Calculated properties

## complexation equilibrium [Ga(C₅H₇O₂)(H₂O)₄]²⁺ + C₅H₇O₂⁻ ⇌ [Ga(C₅H₇O₂)₂(H₂O)₂]⁺ + 2 H₂O in water, ligand, in any protonation state: acetylacetonate
r²SCAN-D4/SMD//B3LYP-D4 with 12 explicit outer waters results
remark: the same calculation in ωB97M-V/SMD missed its lab check; the method's mean absolute error on like measurements is 2.9 log units
log10 of the association constant at 25 °C: 10.4

## reaction [Sn(H₃SiO₄)(H₂O)₄]⁺ + H₃SiO₄⁻ ⇌ [Sn(H₃SiO₄)₂(H₂O)₂] + 2 H₂O in aqueous solution, ligand, in any protonation state: silicate
ωB97M-V/SMD//B3LYP-D4 with no outer waters results
remark: this method missed its lab check; the method's mean absolute error on like measurements is 9.3 log units
log10 of the association constant at 25 °C: 15.6
standard Gibbs energy of reaction (Δ_rG°) at 25 °C: -89.1 kJ mol⁻¹

## the aqueous equilibrium [Cu(NO3)2(H2O)2]⁻ + NO3⁻ ⇌ [Cu(NO3)3]²⁻ + 2 H2O, ligand, in any protonation state: nitrate
ωB97M-V/C-PCM//B3LYP-D4 with no outer waters results
remark: the same calculation in ωB97M-V/SMD missed its lab check
log10 of the association constant at 25 °C: 0.3

## the aqueous equilibrium [Ca(H2O)8]²⁺ + SO4²⁻ ⇌ [Ca(SO4)(H2O)7] + H2O, ligand, in any protonation state: sulfate
ωB97M-V/SMD//B3LYP-D4 with 12 explicit outer waters results
remark: this method missed its lab check; the method's mean absolute error on like measurements is 2.5 log units
log10 of the association constant at 25 °C: 4.0
standard Gibbs energy of reaction (Δ_rG°) at 25 °C: -22.6 kJ mol⁻¹

## complexation equilibrium [In(C₅H₇O₂)(H₂O)₄]²⁺ + C₅H₇O₂⁻ ⇌ [In(C₅H₇O₂)₂(H₂O)₂]⁺ + 2 H₂O in water, ligand, in any protonation state: acetylacetonate
ωB97M-V/C-PCM//B3LYP-D4 with no outer waters results
remark: the same calculation in ωB97M-V/SMD missed its lab check; a structure keeps a stray imaginary mode
log10 of the association constant at 25 °C: 25.5

## complexation equilibrium [Fe(C₆H₄O₂)(H₂O)₄](aq) + C₆H₄O₂²⁻(aq) ⇌ [Fe(C₆H₄O₂)₂]²⁻(aq) + 4 H₂O, ligand, in any protonation state: catecholate
r²SCAN-D4/SMD//B3LYP-D4 with no outer waters results
remark: the same calculation in ωB97M-V/SMD missed its lab check; the method's mean absolute error on like measurements is 10.1 log units
log10 of the association constant at 25 °C: 21.2